| Formula | System | Functional | Remark | Result |
|---|---|---|---|---|
| freestanding (011)-oriented nonpolar Pbcn ZrO2 thin film with a thickness of 8 cation layers | indexing cell 5.0 Å × 5.6 Å × 5.2 Å, H2O uptake of 3 per 38 Å² per side | LDA on r²SCAN+rVV10 geometries | the same calculation in r2SCAN+rVV10 missed its lab check; the Pbcn crystal isn't quite a minimum | γ_surf (mean of both faces, relative to the crystal and free H2O at 0 K) -0.45 J/m² |
| a free-standing (010) film of 6 cation layers cut from polar orthorhombic (Pca21) HfO2 | polar axis c, with 2 H2O taken up on each face per 26 Å² cell | r²SCAN+rVV10 | this method missed its lab check | γ_surf (mean of both faces, relative to the crystal and free H2O at 0 K) -0.14 J/m²; binding energy per adsorbed H2O relative to the pristine film (negative for favorable binding) -2.027 eV |
| freestanding Hf0.5Zr0.5O2 membrane with (111) faces and 2 cation layers, derived from the polar oIII polymorph (Pca2_1) | c as the polar axis, Hf layers alternating with Zr layers, 45 Å² surface cell with 1 H⁺ bound to the negative side and 1 OH⁻ to the positive side | PBEsol on r²SCAN+rVV10 geometries | not checked against measurements | γ_surf (mean of both faces, relative to the crystal and free H2O at 0 K) 0.96 J/m²; ΔE vs. bulk m-phase (P21/c) and free H2O at 0 K 737.1 meV per cation; ΔE_bulk of the parent phase relative to the m-phase (P21/c) 55.2 meV per cation; reaction energy relative to the bare film per pair of charges added to the surfaces, with uptake of H2O (negative if favorable) -1.551 eV |